Compound; Case; Functional; Remark; Result
C(100) (Fd3̄m) with a Bi₂GeO₅(100) (Cmc2₁) overlayer; -; r²SCAN+rVV10; -; d_min (film–substrate) 1.22 Å
TiO₂(112) (I4₁/amd) with a Si₃N₄(101̄0) (P31c) overlayer; -; r²SCAN+rVV10; -; "interfacial work of separation 2.23 J/m^2; d_min (film–substrate) 1.65 Å; interface dipole potential 1.43 eV"
Fm-3m MgO(100) on P-4m2 HgCdTe2(001) [zincblende (100)]; -; r²SCAN+rVV10; -; "interfacial work of separation 0.30 J/m^2; d_min (film–substrate) 3.30 Å; interface dipole potential -0.07 eV"
CdTe/Hg₀.₅Cd₀.₅Se₀.₀₆₂₅Te₀.₉₃₇₅ heterostructure on a (110) CdTe substrate; -; HSE06 + SOC; -; "conduction band lineup (Hg₀.₅Cd₀.₅Se₀.₀₆₂₅Te₀.₉₃₇₅ measured from CdTe) -0.661 eV; valence band lineup (CdTe measured from Hg₀.₅Cd₀.₅Se₀.₀₆₂₅Te₀.₉₃₇₅) -0.228 eV; theoretical band gap of CdTe 1.266 eV; theoretical band gap of Hg₀.₅Cd₀.₅Se₀.₀₆₂₅Te₀.₉₃₇₅ 0.377 eV"
SrCaSn(100) (Pnma) with a FeSn(0001) (P6/mmm) overlayer; -; r²SCAN+rVV10; this method failed a lab check: work of separation; interfacial work of separation 1.37 J/m^2
AgGaS₂(103) (I4̄2d) with an AgAlSe₂(103) (I4̄2d) overlayer, lattice match 2; -; r²SCAN+rVV10; -; "interfacial work of separation 1.51 J/m^2; closest approach of atoms across the junction 2.26 Å; interface dipole energy 0.46 eV"
crystalline W3TaC4 on amorphous Al2O3 with 7 O/nm² between them; -; r2SCAN; a learned potential made the glass; metal work function after separation from the dielectric 5.425 eV
I41/amd ThCl4(001) on P42/ncm AuBr(001); -; r²SCAN+rVV10; -; "interfacial work of separation 0.19 J/m^2; d_min (film–substrate) 3.34 Å; interface dipole potential 0.71 eV"
As substituting for Ge or Si at the interface between Si₀.₅Ge₀.₅ and the Ge(001) substrate; incorporated dose: 1.55x10^14 at/cm2; HSE06; the alloy is an ordered stand-in; "energy on the substitutional site in the interior of Ge relative to the main interface site 0.15 eV; energy on the Ge site in the first atomic layer of Si₀.₅Ge₀.₅ relative to the main interface site 0.03 eV; ΔE (substituting for Ge in Si₀.₅Ge₀.₅ atomic layer 2, relative to the main interface site) 0.00 eV; energy for Ge-site substitution in the Si₀.₅Ge₀.₅ interior with respect to the main interfacial site -0.06 eV"
Mg₀.₀₆₂₅Cd₀.₀₆₂₅Zn₀.₈₇₅O/ZnO heterostructure on a (0001) ZnO substrate; -; HSE06 + SOC; this method failed a lab check: barrier for holes; valence band lineup (Mg₀.₀₆₂₅Cd₀.₀₆₂₅Zn₀.₈₇₅O measured from ZnO) -0.021 eV
FeB₄ contact to ZnO(101̄0); -; r²SCAN with HSE06 band edges; this method failed its lab check; "n-type SBH -0.33 eV; p-type SBH 2.83 eV"
NbAl₃ contact to InP(100); -; r²SCAN with HSE06 band edges; this method failed its lab check; "n-type SBH 0.28 eV; p-type SBH 1.06 eV"
bilayer Pb2Bi2S5; -; r²SCAN+rVV10; this method failed a lab check: work of separation; work of adhesion 0.283 J/m^2
CuZn(110)/Y₂Si₂O₇(110) (thortveitite type) interface; -; r²SCAN+rVV10; -; interfacial separation 2.38 Å
GaSe(0001) (P6̄m2) with a BaPd(010) (Cmcm) overlayer; -; r²SCAN+rVV10; this method failed a lab check: work of separation; interfacial work of separation 0.53 J/m^2
Zr₂Rh contact to GaAs(110); -; r2SCAN; -; interfacial energy -0.31 J/m^2
LaOs₂ contact to AlGaN₂(0001); -; r²SCAN with HSE06 band edges; this method failed its lab check; "n-type SBH 0.85 eV; p-type SBH 3.34 eV"
Fm-3m Al(110) on Cmce BaB2Se6(001); -; r²SCAN+rVV10; this method failed a lab check: work of separation; interfacial work of separation 0.69 J/m^2
CuPd(110)/Si₂N₂O(010) (sinoite type) interface; -; r²SCAN+rVV10; -; interfacial separation 1.71 Å
Sr₀.₅Pb₀.₅SnO₃/Ba₀.₅Pb₀.₅ZrO₃ heterostructure on a (001) LaInO₃ substrate; -; a dielectric-dependent hybrid + SOC; this method failed a lab check: barrier for electrons; conduction band lineup (Ba₀.₅Pb₀.₅ZrO₃ measured from Sr₀.₅Pb₀.₅SnO₃) 1.264 eV
In₀.₇₅Ga₀.₂₅As/InAs₀.₃₇₅P₀.₆₂₅ heterostructure on a (001) InP₀.₈₁₂₅Sb₀.₁₈₇₅ substrate; -; HSE06 + SOC; -; "conduction band lineup (InAs₀.₃₇₅P₀.₆₂₅ measured from In₀.₇₅Ga₀.₂₅As) 0.272 eV; valence band lineup (In₀.₇₅Ga₀.₂₅As measured from InAs₀.₃₇₅P₀.₆₂₅) 0.224 eV; theoretical band gap of In₀.₇₅Ga₀.₂₅As 0.377 eV; theoretical band gap of InAs₀.₃₇₅P₀.₆₂₅ 0.874 eV"
TaVO₅(101) (Pnma) deposited on WSe₂(0001) (P6₃/mmc); -; r²SCAN+rVV10 with HSE06 band edges; -; "valence band lineup (TaVO₅ measured from WSe₂) -3.46 eV; conduction band lineup (TaVO₅ measured from WSe₂) -1.38 eV"
Pt(111)/Sr-terminated SrZrO₃(101) (orthorhombic perovskite type) interface; -; r²SCAN+rVV10 with HSE06 band edges; -; n-type SBH 2.51 eV
crystalline Au on amorphous ZrO2 with 2 O/nm² between them; -; r2SCAN; "a learned potential made the glass; this method failed its lab check"; effective work function (EWF) 5.587 eV